First-principles data

1. CaPtPdIn (F-43m), (110) surface, 4.7 Å film: rev-vdW-DF2 work function Φ 3.23 eV
2. Mg2Pd4In3 (P-3m1), (11-20) surface, 9.1 Å film: r2SCAN+SOC work function Φ 4.32 eV
3. Sc4C2F3, N substitutional on C (NC) in a sheet, 1-in-8 replacement: GGA-PBEsol work function Φ 3.94 eV
4. WCo2Ni, slab cut parallel to the (100) plane, thickness ≈ 9 Å, indexed as {110} in the underlying tetragonal cell: HSE06 hybrid DFT work function Φ 4.67 eV
5. TiMo3 (Immm), (010) surface, 8.8 Å film: DFT-LDA work function Φ 4.94 eV
6. Ag4Cu3 (I4mm), (100) surface, 4.2 Å thick film: GGA-PBEsol (remark: doubtful) work function Φ 4.31 eV
7. ZrTa8Nb2, slab cut parallel to the (001) plane, film thickness ~7 Å, plane indexed on the ordered lattice, V replacing the outermost Ta atoms: r2SCAN meta-GGA work function Φ 3.82 eV
8. MgNiSn2 (Cmmm), (100) surface, 9.2 Å thick film: r2SCAN meta-GGA work function Φ 4.20 eV
9. InGaSeTe, Cd substitutional on In (CdIn) in a sheet, 1-in-9 replacement: r2SCAN+rVV10 (remark: doubtful) work function Φ 5.21 eV
10. YCuSi3 (P2/m), (100) surface, 7.9 Å thick film: GGA-PBEsol work function Φ 4.22 eV
11. BaAuGa2 (Cmcm), (001) surface, 7.2 Å thick film: HSE06 hybrid DFT work function Φ 2.98 eV
12. NbRhAs2 (Pnma), (001) surface, 12.7 Å thick film: mBEEF work function Φ 4.69 eV